Computed values

We ran r2SCAN meta-GGA on Ga2TeSSe in Cc (remark: doubtful) and found that its effective mass of electrons is 0.59 mₑ.
When F6HfSr in R-3m is calculated with r2SCAN+rVV10, the effective mass of electrons is 0.79 mₑ.
When ordered Mg0.25Hg0.25Zn0.5Te in Cm is calculated with r2SCAN meta-GGA, the effective mass of electrons is 0.10 mₑ.
When Ga4Sb2SeSn in I-42m is calculated with r2SCAN meta-GGA (remark: doubtful: the gap is so narrow that the bands may be inverted), the effective mass of electrons is 0.02 mₑ.
We ran r2SCAN+rVV10 on ordered FrRb0.5K1.5H3 in Cm (remark: doubtful) and found that its effective mass of electrons is 0.50 mₑ.
When ZnIn2SiO6 in R3 is calculated with DFT-LDA, the effective mass of electrons is 0.24 mₑ.
We ran vdW-DF2 on Br2HK in R-3m (remark: doubtful: it relaxed to a cell whose proportions differ from the given one's by over 8%) and found that its effective mass of electrons is 0.37 mₑ.
When ordered Al0.6In0.4P0.8Sb0.2 in P1 is calculated with HISS (remark: doubtful), the effective mass of electrons is 0.32 mₑ.
We ran TASK on HHfIO in R-3m and found that its effective mass of electrons is 1.31 mₑ.
When BeZn2CdS4 in P-42m is calculated with TASK, the effective mass of electrons is 0.28 mₑ.
We ran rSCAN on AsB2Ga4N4P in Cm and found that its effective mass of electrons is 0.23 mₑ.
We ran r2SCAN meta-GGA on ordered Na0.5Li0.5BeBi in P-3m1 and found that its effective mass of electrons is 0.29 mₑ.
When CsF7InLu in Amm2 is calculated with TPSS, the effective mass of electrons is 0.59 mₑ.
We ran DFT (PBEsol) on ordered SrSe0.25Te0.5S0.25 in Cmmm and found that its effective mass of electrons is 0.33 mₑ.
When As4Ga2In5P3 in R3m is calculated with r2SCAN meta-GGA (remark: doubtful: the gap is so narrow that the bands may be inverted), the effective mass of electrons is 0.04 mₑ.
We ran DFT (PBEsol) on BrF2Rb in R-3m and found that its effective mass of electrons is 1.09 mₑ.